DFT results

formula & space group & system & theory & remark & result \\
\hline
Fe3Co2 & P4/mmm & - & HSE06 & - & DOS near E_F (about ±0.2 eV) 0.186 states/eV per atom; DOS spin polarization near E_F 8.64 %; maximum site-projected spin moment 3.266 Bohr magnetons \\
Y3C2(11-20) surface & P-3m1 & 3.6 Å film & PBEsol & doubtful: the cell may not be fully relaxed & DOS near E_F (about ±0.2 eV) 0.748 states/eV per atom \\
InGeTe2(11-20) surface & R-3m & 4.3 Å film & r2SCAN & - & DOS near E_F (about ±0.2 eV) 0.307 states/eV per atom \\
Sc3S2 & R-3c & (0001) surface, 5.8 Å film & r2SCAN+D3(BJ) & - & DOS near E_F (about ±0.2 eV) 1.029 states/eV per atom \\
Zr3Al2(1 0 0) surface & P4_2/mnm & 7.6 Å film & HSE06 & - & DOS near E_F (about ±0.2 eV) 0.884 states/eV per atom \\
HfTa2Al2(1 0 1) surface & P4/mbm & 10.8 Å film & r2SCAN & - & DOS near E_F (about ±0.2 eV) 0.638 states/eV per atom \\
IrNiCu2(1 1 0) surface & P4mm & 3.7 Å film & r2SCAN & - & DOS near E_F (about ±0.2 eV) 0.761 states/eV per atom; DOS spin polarization near E_F -33.98 %; maximum site-projected spin moment 0.992 Bohr magnetons \\
WMo2Ge6 & Fmmm & - & MS1 & - & DOS near E_F (about ±0.2 eV) 0.186 states/eV per atom \\
MgHfZn & P4/nmm & (100) surface, 8.0 Å film & BEEF-vdW & - & DOS near E_F (about ±0.2 eV) 0.735 states/eV per atom \\
WMoAl2 & P4mm & - & LDA & - & DOS near E_F (about ±0.2 eV) 0.477 states/eV per atom; Fermi velocity averaged over the Fermi surface 4.564 10⁵ m/s \\
Y3ScIn4 & - & slab cut parallel to the (110) plane, about 10 Å thick, with Ga for the outermost In & GAM & - & DOS near E_F (about ±0.2 eV) 0.740 states/eV per atom \\
Y2Au2Pb & - & slab cut parallel to the (100) plane, about 8 Å thick & rev-vdW-DF2 & doubtful & DOS near E_F (about ±0.2 eV) 0.662 states/eV per atom \\